First-principles data

1. V_O decorated with 2 F near the interface between SiO2 and the (11-20) face of 4H-SiC, d_int = 0.6 Å (in a-SiO2, from interface #1): HSE06 (remark: one site in one model; not checked against measurements) binding energy against dissociation into 2 free F atoms (positive = bound), with charge 0 conserved 8.95 eV, binding energy (positive if bound) relative to 2 free F atoms (Fermi level at the VBM of 4H-SiC) 8.81 eV, binding energy (positive if bound) relative to 2 free F atoms (Fermi level at mid-gap of 4H-SiC) 8.95 eV, binding energy (positive if bound) relative to 2 free F atoms (Fermi level at the CBM of 4H-SiC) 8.95 eV
2. an O vacancy with added 2 F near the interface of amorphous HfO2 on amorphous SiO2, 2.7 Å into the amorphous HfO2 from interface 1: HSE06 (remark: one site in one model; includes a wider rearrangement of the stack; a lower structure may be missing; not checked against measurements) binding energy against dissociation into 2 free F atoms (positive = bound), with charge +2 conserved 5.78 eV, total binding energy with respect to 2 isolated F atoms (positive = stable), Fermi level at the a-HfO2 valence band edge 5.78 eV, total binding energy with respect to 2 isolated F atoms (positive = stable), Fermi level at the middle of the a-HfO2 band gap 9.10 eV
3. O vacancy decorated with 2 F atoms in the interfacial region of orthorhombic Hf0.5Zr0.5O2(100) on amorphous SiO2, d_int = 5.7 Å (in a-SiO2, from interface #1): r2SCAN (remark: one site in one model; not checked against measurements) binding energy against dissociation into 2 free F atoms (positive = bound), with charge 0 conserved 11.87 eV, binding energy (positive if bound) relative to 2 free F atoms (Fermi level at the CBM of orthorhombic Hf0.5Zr0.5O2) 11.87 eV
4. O vacancy decorated with 2 F atoms near the amorphous SiO2/amorphous InGaZnO4 interface, d_int = 5.6 Å (in a-SiO2, from interface #1): r2SCAN (remark: one site in one model; a lower state of another sort isn't counted; not checked against measurements) total binding energy with respect to 2 isolated F atoms (positive = stable), Fermi level at the a-InGaZnO4 valence band edge 5.81 eV, total binding energy with respect to 2 isolated F atoms (positive = stable), Fermi level at the middle of the a-InGaZnO4 band gap 6.89 eV, E_bind(2 F) referenced to free atoms, positive for binding, at EF = EC of a-InGaZnO4 8.40 eV